MgZn<sub>2</sub>WN<sub>4</sub> [I-42m, no. 121], (100) slab, thickness t = 7.0 Å by HSE => ionization energy 6.4 eV
Y<sub>5</sub>PdCu<sub>4</sub> [P4/mmm, no. 123], (110) slab, thickness t = 4.9 Å by HSE => computed band gap 0.0 eV
Co<sub>4</sub>Pd<sub>3</sub>Pt<sub>2</sub>Ni<sub>4</sub> [Cm, no. 8] by optPBE-vdW => magnetic moment 0.9 μB per atom
Au<sub>2</sub>Ni<sub>3</sub>Sn<sub>2</sub> [R-3m, no. 166], (0001) slab, thickness t = 13.5 Å by HSE => density of states within about 0.2 eV of the Fermi level 0.328 states/eV per atom